compound, space group, system, functional, remark, result
titanium monosilicide, Cmmm, "+1.5% uniaxial strain along [001], other dimensions held", rSCAN, -, average DOS within approximately ±0.2 eV of the Fermi level 0.541 states/eV per atom
B2 RuZr, Pm-3m, -, optB88-vdW, -, average DOS within approximately ±0.2 eV of the Fermi level 0.331 states/eV per atom
ZnPtSeTe, P4/mmm, -1.2% uniaxial strain along [110], GGA-PBEsol, -, average DOS within approximately ±0.2 eV of the Fermi level 0.328 states/eV per atom; ⟨v_F⟩ 9.835 10⁵ m/s; strain energy 1.805 meV/atom; tension-positive uniaxial stress -2.553 GPa
ruthenium monosilicide, P63/mmc, started as NiAs type, GGA-PBE, -, average DOS within approximately ±0.2 eV of the Fermi level 0.533 states/eV per atom; ⟨v_F⟩ 2.285 10⁵ m/s; relative energy vs. the P213 polymorph 237.2 meV/atom
NiNbSi, F-43m, -, GGA-PBE, -, average DOS within approximately ±0.2 eV of the Fermi level 0.954 states/eV per atom; ⟨v_F⟩ 3.054 10⁵ m/s; VRH shear modulus G 70.06 GPa; E_VRH 185.6 GPa; elastic modulus C11 261.2 GPa; elastic modulus C12 133.8 GPa
ZnNiPt2, C2/m, -, LDA, -, average DOS within approximately ±0.2 eV of the Fermi level 0.901 states/eV per atom; ⟨v_F⟩ 3.502 10⁵ m/s; VRH shear modulus G 91.09 GPa; E_VRH 244.4 GPa; Poisson's ratio (Hill) 0.342; aggregate compressional wave velocity V_P 4.833 km/s
NiRuGe2, Pmc21, -, GGA-PBE, doubtful, average DOS within approximately ±0.2 eV of the Fermi level 0.193 states/eV per atom
LaCd, Pm-3m, on the lattice of LaZn, GGA-PBEsol, -, average DOS within approximately ±0.2 eV of the Fermi level 1.113 states/eV per atom; ⟨v_F⟩ 4.209 10⁵ m/s